First-principles data

Within r²SCAN, Au2InGaS4 (I-42m) is found to have an E_f of -0.4 eV/atom.
Within rev-vdW-DF2, W2Mo2SSe7 (P3m1, #156) (+1% biaxial strain in the (0001) plane) is found to have a hole conductivity effective mass (directional harmonic mean) of 1.088 m_e, an E(ε) − E(0) of 2.661 meV/atom and a mean in-plane stress (negative in compression) of 2.183 GPa.
Measurements on S (Fddd) at ambient pressure find a band gap of 2.5 eV. Within optPBE-vdW, S (I4/mmm, #139) (at 3 GPa) is found to have a calculated band gap Eg of 0.0 eV.
Si2H8N2 (P21/c, #14) (at 2 GPa) was studied in r2SCAN+D3(BJ), where its hole conductivity effective mass (directional harmonic mean) equals 2.382 m_e.